First-principles data

crystal; space group; system; method; remark; magnetic moment per atom [μ_B/atom]
Ca3FeRuSe8; R3m; -; v2-sregTM; -; 0.29
orthorhombic Al₃Fe₅; Cmmm; under uniaxial strain of +1.5% in the [001] direction, other dimensions fixed; HSE06; doubtful: the cells may be in different spin or electronic states, so their differences needn't come from the stated change; 1.60